Calculations on Zr2SiAs3 (P-4m2) with r²SCAN yield a crystallographic density Dx of 6.49 g/cc, a formation energy ΔEcp relative to the most competing phases of 33 meV atom⁻¹, an atomization energy per atom of 5.01 eV/atom and an electronic density of states at the Fermi level N(EF) of 0.26 per eV per atom. With the study of doping limits (r²SCAN+rVV10, against HSE06's band edges), we obtain for monoclinic MgCd2Te3 (No. 9) a Fermi-level limit for hole doping, measured upward from the top of the valence band of 0.06 eV and an n-type doping limit below the conduction band minimum of 0.00 eV. With HSE06, we obtain for rhombohedral TlBiTe2 (No. 166) (remark: without spin-orbit coupling) a calculated VBM–CBM gap of 0.67 eV. Calculations on orthorhombic LiIrB (No. 70) with r²SCAN yield a shear modulus μ of 75 GPa and an E-modulus of 196 GPa. Calculations on TiS3 (P21/m) (scheme: MBD-FI, parts: layers) with HSE06+MBD-FI yield an E_exf (HSE06+MBD-FI) of 17.2 meV/Å^2. Calculations on orthorhombic La5IrSb2 (No. 62) with r²SCAN yield a cell volume per atom of 31.6 Å³/atom. Calculations on perovskite CaRhO3 (Pnma) with r²SCAN yield a degree of elongation of the equilibrium particle shape of 1.01, a particle flatness (Wulff model) of 1.01, an average surface energy of the equilibrium crystal shape of 1.449 J m-2, a formation energy of a 5-nanometer particle of -1.766 eV/atom and a Wulff shape sphericity Ψ of 0.96. Calculations on monoclinic Zr2Ti2Co2Ga5 (No. 10) with r²SCAN yield a compression modulus of 121 GPa.